When the ScAgSe2 (100) surface (No. 19) (4.0 Å film) is calculated with hybrid DFT (HSE06), the surface energy is 0.22 J/m2.

Experimentally, CdSiP2 (I-42d) has a band gap of 2.2 eV (chalcopyrite, 298 K). When chalcopyrite CdSiP2 is calculated with r2SCAN+SOC, the computed widest gap near the Fermi level is 1.615 eV and the computed gap between filled and empty levels is 1.615 eV.

We ran r2SCAN+D3(BJ) on a sheet of Mg2NiBr6 (No. 12) (1 layer) and found that its net magnetic moment is 0.22 μB/atom.

When SrPb2Br6 (C2/m) is calculated with rVV10, the lattice constant a is 7.815 Å, the lattice constant b is 4.512 Å, the lattice constant c is 18.40 Å, the density is 5.075 g/cm³, the mean distance to the nearest neighbour is 3.080 Å and the mean distance from Br to its 3 nearest neighbours is 3.081 Å.

We ran DFT (r2SCAN) on the AgAuS2 (010) surface (No. 12) (7.2 Å film) and found that its surface energy is 1.04 J/m2.

We ran DFT (PBEsol) on substitutional Sc on the Ti site (ScTi) in TiTaCo3Cu (No. 160) (1 in 4) and found that its density of states within about 0.4 eV of the Fermi level is 1.313 states/eV per atom.

We ran DFT (LDA) on the BeZnSe2 (110) surface (No. 31) (10.2 Å film) and found that its computed band gap is 1.45 eV.

When the BaMnPF (100) surface (No. 129) (7.9 Å film) is calculated with LDA+U (remark: doubtful: it includes the strain energy of another functional's geometry), the surface energy is 1.00 J/m2.

We ran DFT (r2SCAN) on CoCuPt2NiAl5 (No. 38) and found that its mean distance from Cu to its 8 nearest neighbours is 2.581 Å.

When substitutional Lu on the Sc site (LuSc) in BaSc2Ni9 (No. 166) (12.5% Lu) is calculated with SOGGA, the density of states within about 0.4 eV of the Fermi level is 1.072 states/eV per atom, the spin polarisation near the Fermi level is -9.96 % and the largest spin moment on one atom is 0.118 μB.

We ran DFT (r2SCAN) on Mg2InY3Zn3 (No. 38) and found that its formation energy is -0.43 eV/atom.

We ran rVV10 on a sheet of ReSeTe (No. 2) (2 layers) and found that its electron affinity is 4.08 eV.

When InGaAl4P2As4 (No. 12) is calculated with MS0 (remark: doubtful: it includes the strain energy of another functional's geometry), the energy of mixing from GaAl2PAs2 and InAl2PAs2 in the Immm structure is -1.094 meV/atom.

When the (001) surface of Fe4Co (Fmmm) (9.9 Å film) is calculated with HSEsol (remark: doubtful: it includes the strain energy of another functional's geometry), the surface energy is 2.54 J/m2.

We ran DFT (LDA) on Mg3CuAl3Ge2 (No. 189) (remark: doubtful: it includes the strain energy of another functional's geometry) and found that its formation energy is -0.21 eV/atom.

We ran DFT (r2SCAN) on the SrAuAs (11-20) surface (No. 194) (4.5 Å film) and found that its electron affinity is 2.90 eV.

When substitutional Ta on the Hf site (TaHf) in HfPtGa6 (No. 166) (25% Ta) is calculated with DFT (r2SCAN), the density of states within about 0.4 eV of the Fermi level is 0.291 states/eV per atom.

When a neutral vacant Cu site (VCu) (next to 6 Cu and 6 Zn) in NiCu7Zn4 (No. 2) (24-atom cell, from the pure elements) is calculated with BEEF-vdW (remark: doubtful: it includes the strain energy of another functional's geometry), the formation energy is 0.45 eV.

When Sc2RuNi (No. 225) is calculated with DFT (r2SCAN), the volume is 15.9 Å³/atom.

When the AgS2 (001) surface (No. 205) (6.1 Å film) is calculated with HISS+SOC (remark: doubtful: it includes the strain energy of another functional's geometry), the surface energy is 0.26 J/m2.

When the La3Co2Ga3 (010) surface (No. 12) (6.5 Å film) is calculated with DFT (r2SCAN), the surface energy is 1.33 J/m2.

We ran hybrid DFT (HSE06) on neutral As on the Bi site (AsBi) in Ti6Bi2As (No. 157) (27-atom cell, from the pure elements) (remark: doubtful: it includes the strain energy of another functional's geometry) and found that its formation energy is -1.51 eV.

We ran HSE03 on Ba2Ca3Ag2 (No. 12) and found that its computed band gap is 0.00 eV.

When MgScCrS4 (Imma) is calculated with DFT (LDA), the largest spin moment on one atom is 2.843 μB.